DFT results

Crystal; Symmetry; Case; Theory; Remark; Result
diamond cubic silicon; -; Cl interstitial defect, charge +1; r2SCAN; -; "chlorine–silicon distance for the 2 closest silicon neighbors 2.14 Å; interatomic distance r(Cl–Si) to the 3rd through 4th closest Si atoms 2.83 Å"
gas-phase dissociative electron attachment e⁻ + PhCHO → Ph⁻ + HCO; -; parent molecule: benzaldehyde; r²SCAN-D4//ωB97X-D3(BJ); not checked against measurements; thermodynamic threshold (T = 0 K) 3.13 eV
α-cristobalite SiO2 cut along the (101) plane and hydroxylated to 4.9 Q³ Si–OH groups per nm²; -; etch step (*O)3Si(SH) + HF(g) → (*O)3SiF + H2S(g) (HF replacing SH), 1.63 nm² cell; HSE06-D3(BJ)//r²SCAN+rVV10 with a CCSD(T) cluster correction; not checked against measurements; "energy of adsorption before reaction (negative = favourable) -0.41 eV; energy of reaction for infinitely separated reactants and products -0.74 eV; reaction energy before product desorption (relative to isolated reactants) -1.03 eV; energy required to desorb the volatile reaction product 0.29 eV"
A15 Zr3Au; Pm-3n; r2SCAN structure; HSE06 + Boltzmann transport with a constant relaxation time; "the same calculation in r2SCAN missed its lab check on Hall coefficients for a constant mean free path; the mean Hall coefficient's sign depends on the scattering that is assumed"; ordinary R_H (295 K, B → 0) -1.28 ×10⁻¹⁰ m³/C
gas-phase reaction Hf(MeCp)2(CH3)2 + HOSiH2OSiH2OH → Hf(OSiH2OSiH2OH)(MeCp)(CH3)2 + MeCpH; -; "second reactant: a molecular model of a pair of neighbouring silanols; surface modeled: silica; MeCpH: 1-methylcyclopentadiene"; PBE0-D3(BJ)//ωB97X-D3(BJ); "not checked against measurements; a proton relay through the neighboring OH wasn't searched, and can be far lower; another of the model's groups binds in the highest saddle, which may lie too low; part of the path wasn't followed, so the barrier may be higher"; activation enthalpy at 298 K relative to the separated reactants on the singlet surface 36.9 kJ/mol
a-InGaZnO4:O_i; -; at a site where it rests at charge 0 as a peroxide ion, with O bonded to Ga at 1.96 Å, Zn at 2.07 Å, In at 2.38 Å, and O bonded to Ga at 2.05 Å, Ga at 2.12 Å, In at 2.38 Å, Fermi level at the conduction band minimum, against ½O2; DD-PBE0; "a learned potential made the glass; not checked against measurements, and a related check on crystals missed; a single hole may be bound too weakly; one site in one model; includes a lasting rearrangement of the glass"; E_form, charge state -1 -0.28 eV
O3 adsorbed on Ni(111); -; -; rev-vdW-DF2; "a stray imaginary mode, so a lower structure may lie near; some starts fell apart, so it may be short-lived"; "adsorption-induced change in zero-point energy -0.01 eV; net Bader charge of the adsorbate -1.07 e; work function change upon adsorption at one adsorbate per 0.85 nm² 0.39 eV; largest harmonic frequency of the adsorbed species 666 cm-1"
Fe(CO)⁻ + F dissociation channel of electron attachment to an isolated FeF(CO) molecule; -; -; r²SCAN-D4//ωB97X-D3(BJ); not checked against measurements; thermodynamic threshold (T = 0 K) 4.86 eV
five-coordinate site of α-AlF3(01-12); -; reaction Al* + F* + SiH4(g) → AlH* + SiH3F(g) at a top Al atom (originally bonded to 5 F), 1.92 nm² cell; HSE06-D3(BJ)//r²SCAN+rVV10; "not checked against measurements; a state may be metastable"; reaction energy for uptake of the ligand 1.10 eV
one K atom on a free-standing octahedral (1T) HfSe2 monolayer missing one Se atom from the upper face and a nearest Se atom from the lower face; -; -; rev-vdW-DF2 on r²SCAN+rVV10 geometries; "not checked against measurements; the empty opening is metastable"; cross-layer diffusion barrier starting at the landing site 2.09 eV
gallium zinc oxide (amorphous, 1 Ga per 1 Zn); -; "O atom (bonded to 2 Ga and 1 Zn; 3.58 Å from the defect) at an O vacancy (charge 0; the missing O was bonded to 2 Ga and 1 Zn; nearest metals Ga at 1.4 Å, Zn at 1.8 Å, Ga at 2.1 Å, Ga at 3.3 Å and Zn at 3.3 Å)"; HSE06 on r²SCAN geometries; "such values missed their lab check; a learned potential made the glass"; ¹⁷O NMR quadrupolar coupling parameter C_Q 6.09 MHz
gas-phase dissociation MgEt(OH)⁻ → Mg(OH) + C2H5⁻; -; -; ωB97M-V//ωB97X-D3(BJ); not checked against measurements; ΔE of dissociation at 0 K 2.84 eV
aqueous [Ti(C5H7O2)(OH)(H2O)3]²⁺; -; "octahedral, singlet, ligand bound by 2 carbonyl O; ligand, in any protonation state: acetylacetonate"; B3LYP-D4/C-PCM with no outer waters; -; highest normal-mode frequency (harmonic) 3805 cm-1
an isolated pair of neutral Ba and Pb atoms; -; lowest electronic state found, relative to the separate atoms; scalar-relativistic LDA; not checked against measurements; "interaction energy at a separation of 0.4 Å 9501.4 eV; interaction energy at a separation of 0.45 Å 6687.3 eV; interaction energy at a separation of 0.5 Å 4862.4 eV; interaction energy at a separation of 0.6 Å 2693.9 eV; interaction energy at a separation of 0.7 Å 1566.5 eV; interaction energy at a separation of 0.8 Å 960.7 eV"
monoclinic ZrO2; P21/c; La on Zr's site; r2SCAN; -; "Q_Bader(La), q = +1 2.13 e; Q_Bader(La), q = -1 2.13 e"
solid phase of Cr(C6H6)(CO)3; -; molecular crystal, space group P21/m, 2 formula units per primitive cell; rev-vdW-DF2; this method missed its lab check on differences between like compounds; zero-point energy contribution to the sublimation enthalpy -4.1 kJ/mol
otherwise H-covered Ge(110); -; band of the bend of GeH bonded to three Ge (4 modes per cell) at the reacting site before the step H2S(g) → SH* + H* (at two bonded surface atoms (bare Ge and bare Ge)), 1.4 nm² cell; r²SCAN+rVV10; "not checked against measurements; this method's intensities are noisy on Si and Ge, and weak ones by twofold or more"; integrated IR absorption intensity per cell, polarised along the surface normal 1.2 km/mol
H2PO4⁻-assisted Si–O hydrolysis step in the aqueous etching of SiO2 (modeled by the Si(OSiH3)(OH)2-OSiH3 cluster); -; 3 further explicit waters, etchant at 1 mol/L, associative path; ωB97M-V/C-PCM//B3LYP-D4; "this method missed its lab check; the change with temperature is unreliable"; "log₁₀(k_TST/s⁻¹) per bond (80 °C, [etchant] = 1 M) 2.5; log₁₀(k_TST/s⁻¹) per bond (160 °C, [etchant] = 1 M) 2.5"
polar orthorhombic (Pca21) HfO2 with Al on 6.25% of the cation sites and compensating vacancies on 1.56% of the O sites, with the dopants filling adjacent cation planes in turn, normal to the polar phase's c axis; -; stress-free, Hf30Al2O63 cell, uniform polarization reversal with the polar and spacer layers swapping roles; HSE06 on r²SCAN+rVV10 geometries; another path to the same state is lower; calculated VBM–CBM gap (at the transition state) 5.66 eV
β-Si3N4; P63/m; interstitial H next to interstitial O, net spin 1 μB at charge -2 and 0 μB at charge -3, in a metastable form at charge -2; r2SCAN; "one charge is never the lowest (negative U); the pair isn't bound at some charges; such energies were too low in their lab check"; "vertical luminescence energy for conduction-band electron capture, initial defect charge -2 1.25 eV; vertical electron photoionization energy of the defect in charge state -3 3.86 eV; vertical photoluminescence energy for hole capture at charge -3 1.13 eV; vertical hole photoionization energy of the defect in charge state -2 3.73 eV"
encounter complex in the gas-phase protolytic reaction of CoCl2 with HI yielding CoClI and HCl; -; quartet; ωB97M-V//ωB97X-D3(BJ); not checked against measurements; enthalpy minus the summed enthalpies of the isolated reactants, all at 298 K -35.9 kJ/mol
isolated neutral Cd–Hg atom pair; -; lowest electronic state found, relative to the separate atoms; scalar-relativistic MP2; not checked against measurements; "interaction energy at a separation of 2.6 Å 0.293 eV; interaction energy at a separation of 2.8 Å 0.057 eV; interaction energy at a separation of 3 Å -0.043 eV"
Ag_4 cluster on 1L-WSe2; -; lowest form found, unreacted with the surface; HSE06+D3(BJ)//r²SCAN+rVV10; the same calculation in r2SCAN+rVV10 missed its lab check; "island binding energy per atom with respect to well-separated adatoms (> 0 if bound) 0.84 eV; cohesive energy per atom of the adsorbed cluster, including its bonding to the surface, vs. free atoms (positive = bound) 1.60 eV; E_2 + E_2 − E_N (adsorbed clusters, N the total number of atoms) 1.13 eV"
gaseous CaI2; -; name: calcium diiodide; binary-encounter-Bethe (BEB) theory on Hartree-Fock orbitals with an ωB97M-V threshold; not checked against measurements; "maximum total EI cross section 15.1 Å²; peak position of the electron-impact ionization cross section 48 eV"